Calculated properties

- glassy Ge-Se-Te (31 at.% Se and 22 at.% Te, balance Ge): r²SCAN+rVV10 (remark: a learned potential made the glass) average Born effective charge of Ge 2.23 e, average Born effective charge of Se -2.20 e, average Born effective charge of Te -1.61 e
- glassy tin silicon gallium oxide (Si/(Sn+Si+Ga) = 0.21, Ga/(Sn+Si+Ga) = 0.09): r²SCAN+rVV10 (remark: a learned potential made the glass) average Born effective charge of Ga 2.99 e, average Born effective charge of O -1.94 e, average Born effective charge of Si 3.42 e, average Born effective charge of Sn 4.01 e